First-principles data

At the r2SCAN+rVV10 level, BeNaN [P-6m2] shows a volume of 10 A^3/atom. At the crystal optics for second-harmonic generation (r2SCAN's bands, shifted to HSE06's gap) level, GaAsO4 (gallium arsenate) [C2221] (wavelength: 1064) shows a refractive-index anisotropy at 1064 nm of 0.005. According to r2SCAN+rVV10, InCu3Cs2S4 [C222] has a theoretical density of 5.13 g/cc and a cohesive energy of 3.69 eV per atom. At the PBE level, SrCd6Bi [P4/mmm] shows an enthalpy of formation of -0.2 eV per atom. According to r2SCAN, Cu2PdMg6 [I4/mmm] has a volume of 18 A^3/atom. At the r2SCAN+rVV10 level, PbSeO3 (lead selenite) [P21/m] shows a DOS effective mass of electrons m_de of 0.66 m0, a m*_e along the lightest axis of 0.47 m0, a maximum directional electron effective mass of 1.29 m0, an energy of the next band above the CBM at the same k-point, relative to the CBM of 0.61 eV, a m*_DOS,h of 3.17 m0 and an effective hole mass m_h* along the direction of smallest mass of 1.17 m0. According to r2SCAN, Cd2Y [P6/mmm] has an enthalpy of formation of -0.4 eV per atom. At the HSE06 level, SbPO4 (antimony phosphate) [Cm] shows a volume of 15 A^3/atom. At the r2SCAN+rVV10 level, SnCdGeS4 [I-4] (remark: without LO-TO splitting) shows a top zone-centre optical mode of 389 cm-1. According to HSE06+D3, GaSeBr [Pnma] has a calculated band-gap energy of 3.2 eV. According to HSE06, Mg2K3Cl7 [I4/mmm] has a calculated smallest direct gap of 6.58 eV. At the phonons alone in PBEsol, at 300 K level, fluorite protactinium dioxide shows an electron mean free path at 300 K of 3.7 nm. According to r2SCAN, GaAgGeSe4 [I-4] has an optical dielectric constant of 7.59, a min. optical phonon freq. (Γ point) of 53 cm-1 and a maximum zone-center phonon frequency with LO-TO splitting of 311 cm-1. At the DD-r2SCANH with spin-orbit coupling level, monoclinic TaBiBa2O6 shows a difference between the lowest direct and fundamental band gaps (E_dir − E_g) in DD-r2SCANH of 0.06 eV. According to the Bethe-Salpeter equation (on r2SCAN's bands), RbVCl6 [F-43m] has a S_1 exciton binding energy (BSE) of 1.409 eV, an energy of the first bright exciton relative to the lowest singlet exciton of 627 meV, a total oscillator strength of the lowest bright exciton of 0.51 per nm³ and a singlet–triplet exchange splitting of the lowest exciton of 261.1 meV. At the r2SCAN level, Tl2Rb2I5Br3 [P4mm] shows an enthalpy of formation of -0.9 eV per atom. At the r2SCAN level, RbTlTe3 [Imm2] shows an enthalpy of formation of -0.5 eV per atom. At the HSE06 level, Au2Cs5Cl3 [P2/m] shows a calculated smallest direct gap of 2.82 eV. According to PBEsol, AlCo2Ca2C [Immm] has a superconducting coherence length in the clean limit of 34 nm, a λ × mean-squared phonon energy of 721 meV², a relative spread of the superconducting gap Δ_k across the Fermi surface of 73 %, a defect-free London length λ_L of 65 nm, a logarithmic average phonon frequency ω_log of 23.3 meV and a defect-free depairing current density j_dp of 71 MA/cm². According to r2SCAN, LiTcO4 (lithium pertechnetate) [Fd-3m] has a theoretical density of 3.49 g/cc and a cohesive energy of 4.94 eV per atom. According to r2SCAN, Cu4YLu5 [P4/m] has a highest Γ-point phonon frequency without LO–TO splitting of 146 cm-1, a minimum optical vibrational frequency of 37 cm-1 and a frequency of Y vibrating in phase with its periodic images of 98 cm-1. At the r2SCAN level, Tl7Hg3 [P63mc] shows a calculated band-gap energy of 0.0 eV. At the optB86b-vdW level, NbCsB2O6 [Cm] shows an enthalpy of formation of -2.6 eV per atom. According to a learned potential, at 300 K with vibrations, on a structure that the potential relaxed and DFT didn't, Ba3Tb3B5O15 [P63mc] has a volume at 300 K from a machine-learned potential including vibrational effects of 12.83 A^3/atom. According to r2SCAN, GaGeP [P3m1] has a volume of 21 A^3/atom. At the r2SCAN+rVV10 level, LiCl3 [C2/m] shows a calculated smallest direct gap of 2.21 eV. According to HSE06, TmAgGe2S4 [Pm] (remark: 4f levels left out) has a calculated band-gap energy of 0.8 eV. At the r2SCAN level, Au2Ba5O8 [I4/mmm] shows a DOS effective mass of electrons m_de of 0.65 m0, a m*_e along the lightest axis of 0.47 m0, a maximum directional electron effective mass of 1.39 m0, an energy of the next band above the CBM at the same k-point, relative to the CBM of 0.93 eV, a m*_DOS,h of 2.56 m0 and an effective hole mass m_h* along the direction of smallest mass of 1.59 m0. At the the Wannier-Mott model (on r2SCAN's masses and permittivity) level, Ag5SbSe4Br2 [Amm2] shows an exciton Bohr radius (Wannier-Mott model) of 26.0 Å and a Wannier-Mott exciton binding energy of 0.034 eV. According to r2SCAN, HfOF2 [R-3m] has a net magnetic moment μ of 0.0 μ_B/atom. According to r2SCAN+D4, LaHI2 [P63/mmc] has a volume of 30 A^3/atom. According to r2SCAN, AlCrB [Cmcm] (non-spin-polarized) has a volume of 10 A^3/atom.